Computed values

| crystal | space group | case | theory | mean distance to the nearest neighbour [Å] | distance between the film's outermost nuclei [Å] | shortest distance between two atoms [Å] |
|---|---|---|---|---|---|---|
| Pt5Cu | Cmmm | (010) surface, 5.8 Å film | r2SCAN | 2.687 | 3.715 | 2.687 |
| scandium iron aluminum germanide (Sc<sub>2</sub>FeAl<sub>4</sub>Ge<sub>2</sub>) | I4/mmm, No. 139 | (100)-oriented surface, slab thickness = 4.0 Å | r2SCAN | 2.583 | 2.610 | 2.470 |
| Ag<sub>2</sub>SnSe<sub>2</sub>Te | Cmc2<sub>1</sub>, No. 36 | (010)-oriented surface, slab thickness = 11.3 Å | HSE06 | 2.585 | 9.556 | 2.485 |
| intermetallic WIrCo<sub>2</sub> | Cmcm, No. 63 | (001)-oriented surface, slab thickness = 8.3 Å | r2SCAN | 2.511 | 6.290 | 2.489 |
| barium osmium fluoride (BaOsF<sub>6</sub>) | R-3m, No. 166 | (11-20)-oriented surface, slab thickness = 3.8 Å | HSE06 | 2.034 | 2.653 | 1.935 |
| scandium zinc selenide (Sc<sub>6</sub>ZnSe<sub>5</sub>) | C2/m, No. 12 | (010)-oriented surface, slab thickness = 5.7 Å | r2SCAN | 2.633 | 4.018 | 2.524 |
| intermetallic TaWMo | I4mm, No. 107 | (100)-oriented surface, slab thickness = 12.7 Å | r2SCAN | 2.681 | 11.25 | 2.529 |
| La<sub>6</sub>CN<sub>2</sub> | P-1, No. 2 | (110)-oriented surface, slab thickness = 12.4 Å | PBEsol | 2.442 | 10.45 | 2.325 |